Computed values

O vacancy near the amorphous SiO₂/amorphous InGaZnO₄ interface (model 2), 0.5 Å from interface 2 in a-InGaZnO₄, coordinated by 2 In and 1 Si by HSE (remark: one site in one model; one charge is only metastable; the defect moves or rebonds away from this site; not converged with the cell's size; a lower structure may be missing; this method missed its lab check; includes rebonding) -> E − EV of amorphous InGaZnO₄ for the vertical +1 → +2 transition 0.30 eV, mass-weighted atomic displacement on charge capture or emission, ΔQ (+2/+1) 20.1 amu^½ Å
O interstitial near the amorphous Al₂O₃/amorphous InGaZnO₄ interface, 5.3 Å into the amorphous InGaZnO4 from interface 2, bonded to 1 Ga + 1 O + 1 Zn at charge +2, bonded to 1 Ga + 2 In at charge -2 by HSE (remark: one site in one model; a metastable level; not converged with the cell's size; its depth differs with its charge; this method missed its lab check; includes rebonding) -> E − EV of amorphous InGaZnO₄ for the vertical -1 → -2 transition 3.53 eV, relaxation energy after the vertical transition from charge -1 to -2 2.01 eV, mass-weighted atomic displacement on charge capture or emission, ΔQ (-1/-2) 10.4 amu^½ Å
an O vacancy near the interface of amorphous HfO2 on amorphous InGaZnO4, 0.7 Å into the amorphous InGaZnO4 from interface 1, at a site bonded to 1 Hf + 1 In + 1 Zn by HSE (remark: one site in one model; one charge is only metastable; the glass itself may hold the carrier; a nearby site is lower; a lower state of another sort isn't counted; a lower structure may be missing; this method missed its lab check; includes rebonding) -> E − EV of amorphous InGaZnO₄ for the vertical +1 → +2 transition 1.28 eV, relaxation energy after the vertical transition from charge +1 to +2 1.49 eV, mass-weighted atomic displacement on charge capture or emission, ΔQ (+2/+1) 16.4 amu^½ Å